Task: estimate the SOGGA result for a (1 0 0)-oriented InCu2Pd8 surface (space group C2/m, monoclinic) (13.2 Å film) (remark: doubtful).
Answer: N(E) within ~0.2 eV of EF 0.980 states/eV per atom

Q: What does r2SCAN give for CoWGe (space group P-62m, hexagonal)?
A: The N(E) within ~0.2 eV of EF is 0.515 states/eV per atom, the DOS spin polarization near EF is -16.14 % and the maximum site-projected spin moment is 1.159 μB.

Task: estimate the r2SCAN result for a (0 0 1)-oriented Au2RhNb2 surface (space group Immm, orthorhombic) (14.3 Å film).
Answer: N(E) within ~0.2 eV of EF 0.899 states/eV per atom

Q: What does r²SCAN+SOC give for a (1 0 0)-oriented Pd2BaSb2 surface (space group P4/nmm, tetragonal) (4.7 Å film)?
A: The N(E) within ~0.2 eV of EF is 0.503 states/eV per atom.

Q: What does PBEsol give for a (1 0 1)-oriented Cu4HfY surface (space group P4/mmm, tetragonal) (9.3 Å film)?
A: The N(E) within ~0.2 eV of EF is 0.767 states/eV per atom.

Task: estimate the PBEsol result for a (11-20)-oriented NiCo5Rh2 surface (space group R3m, rhombohedral) (3.8 Å film).
Answer: N(E) within ~0.2 eV of EF 1.499 states/eV per atom, DOS spin polarization near EF -54.55 % and maximum site-projected spin moment 1.992 μB

Q: What does HISS give for the (11-20) surface of La2IrAg (space group R-3m) (8.4 Å film)?
A: The N(E) within ~0.2 eV of EF is 0.393 states/eV per atom.

Q: What does r2SCAN give for a (1 1 0)-oriented Zr6C5 surface (space group C2/m, monoclinic) (9.5 Å film)?
A: The N(E) within ~0.2 eV of EF is 0.411 states/eV per atom.

Q: What does r2SCAN give for the (3 1 1) face of awaruite (FeNi3) (4.2 Å film)?
A: The N(E) within ~0.2 eV of EF is 0.699 states/eV per atom, the DOS spin polarization near EF is -59.41 % and the maximum site-projected spin moment is 3.304 μB.

Task: estimate the LDA result for a (1 1 0)-oriented InMnHf2 surface (space group P4/mmm, tetragonal) (8.9 Å film).
Answer: N(E) within ~0.2 eV of EF 0.880 states/eV per atom

Task: estimate the PBEsol result for a (110) film of TiRh2Al3 (about 8 Å thick (on the ordered crystal's own axes), with Cu for the outermost Al).
Answer: N(E) within ~0.2 eV of EF 0.897 states/eV per atom

Task: estimate the BEEF-vdW result for a (10-10)-oriented Ga2ZnRuSc4 surface (space group R-3m, rhombohedral) (6.7 Å film).
Answer: N(E) within ~0.2 eV of EF 0.727 states/eV per atom

Task: estimate the HSE06 result for SrMgAgSn2 (space group I-4m2).
Answer: N(E) within ~0.2 eV of EF 0.194 states/eV per atom

Q: What does HSE06 give for a (110) film of Au8Sb (about 13 Å thick)?
A: The N(E) within ~0.2 eV of EF is 0.305 states/eV per atom.

Task: estimate the r²SCAN+rVV10 result for a (10-10)-oriented Al3NiY3Ge2 surface (space group P-62m, hexagonal) (6.0 Å film).
Answer: N(E) within ~0.2 eV of EF 0.350 states/eV per atom

Task: estimate the PBEsol result for a (1 0 0)-oriented Zn3Ni4Mn2 surface (space group C2/m, monoclinic) (11.2 Å film).
Answer: N(E) within ~0.2 eV of EF 0.548 states/eV per atom, DOS spin polarization near EF -5.19 % and maximum site-projected spin moment 3.742 μB

Q: What does r2SCAN give for the (100) surface of Pd5In2Ge (space group Pbam) (5.6 Å film)?
A: The N(E) within ~0.2 eV of EF is 0.412 states/eV per atom.

Task: estimate the MGGAC result for Li3PrSb2 (space group P-3m1).
Answer: N(E) within ~0.2 eV of EF 1.052 states/eV per atom, DOS spin polarization near EF 88.26 % and maximum site-projected spin moment 2.138 μB

Q: What does vdW-DF2 give for a (001)-oriented film of ZnZr2Mg2 (about 10 Å thick (on the ordered crystal's own axes), with Cd for the outermost Mg)?
A: The N(E) within ~0.2 eV of EF is 0.931 states/eV per atom.

Task: estimate the HISS result for a (1 0 0)-oriented Zn2Rh2Ba surface (space group I4/mmm, tetragonal) (6.7 Å film).
Answer: N(E) within ~0.2 eV of EF 0.323 states/eV per atom

Q: What does r2SCAN give for a (1 0 0)-oriented SnLa3Sb2 surface (space group Immm, orthorhombic) (9.0 Å film)?
A: The N(E) within ~0.2 eV of EF is 0.359 states/eV per atom.

Q: What does LDA give for a 2D sheet of ReMo2Se6 (space group Cm, monoclinic) (1 layer)?
A: The N(E) within ~0.2 eV of EF is 0.505 states/eV per atom.

Task: estimate the HISS result for a (100) film of CaRuSn (about 9 Å thick (on the ordered crystal's own axes), with Y for the outermost Ca).
Answer: N(E) within ~0.2 eV of EF 0.597 states/eV per atom

Q: What does r²SCAN+SOC give for a (1 0 1)-oriented IrNb surface (space group P4/mmm, tetragonal) (11.4 Å film) (remark: doubtful: the cells may differ in a second way, such as a distortion that only some of them made, so their differences needn't come from the stated change)?
A: The N(E) within ~0.2 eV of EF is 0.587 states/eV per atom.

Task: estimate the r2SCAN result for the (100) surface of ZrTaSi (space group P4/nmm) (7.6 Å film).
Answer: N(E) within ~0.2 eV of EF 0.899 states/eV per atom

Task: estimate the LDA result for a (10-10)-oriented Al5NiSc3 surface (space group P-62m, hexagonal) (5.8 Å film).
Answer: N(E) within ~0.2 eV of EF 1.045 states/eV per atom

Task: estimate the WC result for a (1 1 0)-oriented AlZnCa4 surface (space group P4/mmm, tetragonal) (5.2 Å film) (remark: doubtful).
Answer: N(E) within ~0.2 eV of EF 0.923 states/eV per atom

Task: estimate the PBEsol result for a (0 1 0)-oriented W3Nb4 surface (space group Cm, monoclinic) (4.8 Å film).
Answer: N(E) within ~0.2 eV of EF 1.075 states/eV per atom

Task: estimate the r2SCAN result for a (10-10)-oriented film of Al3NiSc3Si2 (about 11 Å thick (on the ordered crystal's own axes), with Y for the outermost Sc).
Answer: N(E) within ~0.2 eV of EF 0.266 states/eV per atom

Task: estimate the HSE06 result for Sn4Au2PdCo (space group C2/m, monoclinic).
Answer: N(E) within ~0.2 eV of EF 0.347 states/eV per atom

Q: What does r2SCAN give for Ta2NbRu2Cu (space group P4mm)?
A: The N(E) within ~0.2 eV of EF is 0.636 states/eV per atom.

Q: What does WC give for InCuRhZr (space group F-43m, cubic)?
A: The N(E) within ~0.2 eV of EF is 0.725 states/eV per atom and the ⟨vF⟩ is 3.495 10⁵ m/s.